When gaseous Si(allyl)H3 (name: (allyl)silane) is calculated with binary-encounter-Bethe (BEB) theory on Hartree-Fock orbitals with an ωB97M-V threshold (remark: not checked against measurements), the 10 eV total electron ionisation (EI) cross-section is 0.104 Å², the 12 eV total electron ionisation (EI) cross-section is 0.450 Å², the 15 eV total electron ionisation (EI) cross-section is 1.56 Å², the 20 eV total electron ionisation (EI) cross-section is 4.17 Å², the 30 eV total electron ionisation (EI) cross-section is 8.06 Å² and the 50 eV total electron ionisation (EI) cross-section is 11.0 Å².
When gaseous SrCp2 (name: bis(cyclopentadienyl)strontium) is calculated with binary-encounter-Bethe (BEB) theory on Hartree-Fock orbitals with an ωB97M-V threshold (remark: not checked against measurements), the 10 eV total electron ionisation (EI) cross-section is 1.64 Å², the 12 eV total electron ionisation (EI) cross-section is 3.42 Å², the 15 eV total electron ionisation (EI) cross-section is 6.09 Å², the 20 eV total electron ionisation (EI) cross-section is 11.3 Å², the 30 eV total electron ionisation (EI) cross-section is 18.9 Å² and the 50 eV total electron ionisation (EI) cross-section is 24.7 Å².
When gaseous RhCl2(NH2) (name: amidodichlororhodium) is calculated with binary-encounter-Bethe (BEB) theory on Hartree-Fock orbitals with an ωB97M-V threshold (remark: not checked against measurements; Hartree-Fock's electronic state may differ from DFT's; a ground state's spin is unsure), the 10 eV total electron ionisation (EI) cross-section is 0.0803 Å², the 12 eV total electron ionisation (EI) cross-section is 0.402 Å², the 15 eV total electron ionisation (EI) cross-section is 1.86 Å², the 20 eV total electron ionisation (EI) cross-section is 4.81 Å², the 30 eV total electron ionisation (EI) cross-section is 8.91 Å² and the 50 eV total electron ionisation (EI) cross-section is 12.4 Å².
When gaseous SnMe3(SiMe3) (name: trimethyl(trimethylsilyl)tin) is calculated with binary-encounter-Bethe (BEB) theory on Hartree-Fock orbitals with an ωB97M-V threshold (remark: not checked against measurements), the 10 eV total electron ionisation (EI) cross-section is 0.422 Å², the 12 eV total electron ionisation (EI) cross-section is 1.40 Å², the 15 eV total electron ionisation (EI) cross-section is 3.57 Å², the 20 eV total electron ionisation (EI) cross-section is 9.70 Å², the 30 eV total electron ionisation (EI) cross-section is 17.9 Å² and the 50 eV total electron ionisation (EI) cross-section is 24.2 Å².
We ran binary-encounter-Bethe (BEB) theory on Hartree-Fock orbitals with an ωB97M-V threshold on gaseous Si(OH)2 (name: dihydroxosilicon) (remark: not checked against measurements) and found that its 10 eV total electron ionisation (EI) cross-section is 0.0443 Å², its 12 eV total electron ionisation (EI) cross-section is 0.404 Å², its 15 eV total electron ionisation (EI) cross-section is 0.931 Å², its 20 eV total electron ionisation (EI) cross-section is 2.18 Å², its 30 eV total electron ionisation (EI) cross-section is 4.17 Å² and its 50 eV total electron ionisation (EI) cross-section is 5.86 Å².
We ran binary-encounter-Bethe (BEB) theory on Hartree-Fock orbitals with an ωB97M-V threshold on gaseous SnHMe (name: hydrido(methyl)tin) (remark: not checked against measurements) and found that its 10 eV total electron ionisation (EI) cross-section is 0.531 Å², its 12 eV total electron ionisation (EI) cross-section is 1.34 Å², its 15 eV total electron ionisation (EI) cross-section is 2.50 Å², its 20 eV total electron ionisation (EI) cross-section is 4.55 Å², its 30 eV total electron ionisation (EI) cross-section is 6.90 Å² and its 50 eV total electron ionisation (EI) cross-section is 8.20 Å².
We ran binary-encounter-Bethe (BEB) theory on Hartree-Fock orbitals with an ωB97M-V threshold on gaseous CH2=CMeCOOMe (name: methyl methacrylate) (remark: not checked against measurements) and found that its 10 eV total electron ionisation (EI) cross-section is 0.0103 Å², its 12 eV total electron ionisation (EI) cross-section is 0.295 Å², its 15 eV total electron ionisation (EI) cross-section is 1.07 Å², its 20 eV total electron ionisation (EI) cross-section is 3.60 Å², its 30 eV total electron ionisation (EI) cross-section is 8.07 Å² and its 50 eV total electron ionisation (EI) cross-section is 12.3 Å².
We ran binary-encounter-Bethe (BEB) theory on Hartree-Fock orbitals with an ωB97M-V threshold on gaseous PPhCl2 (name: dichloro(phenyl)phosphine) (remark: not checked against measurements) and found that its 10 eV total electron ionisation (EI) cross-section is 0.114 Å², its 12 eV total electron ionisation (EI) cross-section is 1.03 Å², its 15 eV total electron ionisation (EI) cross-section is 3.15 Å², its 20 eV total electron ionisation (EI) cross-section is 7.73 Å², its 30 eV total electron ionisation (EI) cross-section is 14.4 Å² and its 50 eV total electron ionisation (EI) cross-section is 20.0 Å².